Computed values

compound; system; theory; remark; result
bare AlN(10-10); "C atom (in C9H24HfN3; bonded to 3 H and N; C-N 1.47 Å) of reacted Hf(NEtMe)4 (split into C9H24HfN3 (on Al and N) and C3H8N (on Al)), coverage 0.59 per nm²"; r2SCAN on r2SCAN+rVV10 geometries; other products may be lower; "initial-state Bader charge of C (no core hole) 0.32 e; C Bader charge (core-hole state, incl. hole charge) -0.78 e; Bader electrons gained by the adsorbate upon core-hole creation (overestimates the charge transfer) 0.17"
dried amorphous SiO2 substrate with exposed, strained silicon sites and 1.4 × 10¹⁴ free OH groups per cm²; C atom (bonded to 2 C and Si) of intact adsorbed SiPh(OMe)3, θ = 0.69 nm⁻²; r2SCAN on r2SCAN+rVV10 geometries; "one small patch, and a learned potential made the glass; the surface is metastable, as it has a lower form; at best metastable, as a reacted form is lower"; "initial-state Bader charge of C (no core hole) -0.77 e; C Bader charge (core-hole state, incl. hole charge) -1.52 e; Bader electrons gained by the adsorbate upon core-hole creation (overestimates the charge transfer) 0.06"
clean Cu(111); "C atom (bonded to 2 H, O and C; one of 3 alike) of intact adsorbed (3-aminopropyl)triethoxysilane, θ = 0.67 nm⁻²"; r2SCAN on r2SCAN+rVV10 geometries; -; "initial-state Bader charge of C (no core hole) 0.52 e; C Bader charge (core-hole state, incl. hole charge) -0.57 e; Bader electrons gained by the adsorbate upon core-hole creation (overestimates the charge transfer) 0.31; spread of the C 1s initial-state shifts across like atoms (highest minus lowest) 0.10 eV"
bare NiSi(010), in the setting Pnma, whose b is the shortest axis; "C atom (bonded to 2 H, N and C; C-N 1.47 Å, C-C 1.52 Å; one of 2 alike) of intact adsorbed SiH2(NEt2)2, coverage 0.44 per nm²"; r2SCAN on r2SCAN+rVV10 geometries; "the thin slab distorts; the surface is metastable, as it has a lower form"; initial-state Bader charge of C (no core hole) 0.40 e